{"compound": "CaYRhGe2", "space_group": "C2/m", "method": "r2SCAN meta-GGA", "plasma frequency [eV]": 3.05, "rms Fermi velocity [×10⁵ m/s]": 4.34, "resistivity times mean free path [×10⁻¹⁶ Ω m²]": 25.5, "lowest plasma frequency [eV]": 1.68, "highest plasma frequency [eV]": 4.42, "resistivity times mean free path along best axis [×10⁻¹⁶ Ω m²]": 13.3}
{"compound": "BaAuI6", "space_group": "P-1", "method": "r²SCAN+rVV10", "plasma frequency [eV]": 2.55, "rms Fermi velocity [×10⁵ m/s]": 7.36, "resistivity times mean free path [×10⁻¹⁶ Ω m²]": 73.9, "lowest plasma frequency [eV]": 0.51, "highest plasma frequency [eV]": 4.32, "resistivity times mean free path along best axis [×10⁻¹⁶ Ω m²]": 29.0}